NiGa₂S₄, neutral Ni monovacancy in a sheet, 28-atom cell, from the pure elements by r2SCAN → formation energy 2.6 eV
Al₄N₃P in Pm, neutral Al monovacancy (site 4 of 4), under +1.5% of biaxial strain in the (001) plane (on the ordered crystal's own axes), 32-atom cell, from the pure elements by PET-OMat-S (machine-learned potential) → formation energy 5.9 eV
TiCu₂Al in P4mm by PBE → formation energy -0.2 eV/atom
ZrO2 in P42/nmc, (100) surface, 10.8 Å film by PBE (remark: doubtful: the cells may differ in a second way, such as a distortion that only some of them made, so their differences needn't come from the stated change) → ionization energy 6.0 eV
Ge₃Sb₂Se₂STe₃ in Cm by r2SCAN → density 5.404 g/cm³, mean distance to the nearest neighbour 2.632 Å, lattice constant a 13.13 Å, lattice constant b 5.928 Å, lattice constant c 8.780 Å, β of the conventional cell 111.5 °
cuprite (Cu₂O), (1 1 1) surface, 4.9 Å film by PBEsol → calculated band gap 0.8 eV; vs experiment: bulk Cu2O (Pn-3m): band gap 2.2 eV (direct)
Mo2CoS4 in C2/m, (001) surface, 10.8 Å film by PBE → surface energy 1.8 J/m2
LiAuF₆ in R3̄ by HSE06 → calculated widest gap near the Fermi level 4.291 eV, calculated gap between filled and empty levels 4.291 eV
ordered Mg₀.₅Zn₀.₅Se in P3m1, (112̄0) surface, 10.4 Å film by r2SCAN → mean distance to the nearest neighbour 2.450 Å, distance between the film's outermost nuclei 8.654 Å, shortest distance between two atoms 2.365 Å
PtCu₂ in Immm, (0 1 0) surface, 9.2 Å film by r2SCAN → work function 5.0 eV
BaSrZrNbO6 in F-43m by optB88-vdW (remark: doubtful) → density of states within about 0.4 eV of the Fermi level 0.201 states/eV per atom
ordered Mg₀.₁₂₅Cd₀.₃₇₅Zn₀.₅O in Cm, neutral Zn monovacancy (site 1 of 3), 32-atom cell by HSE06+D3(BJ)-ATM → calculated widest gap near the Fermi level 1.271 eV, calculated gap between filled and empty levels 0.177 eV, net spin moment of the cell 2 μB, largest spin moment on one atom 0.509 μB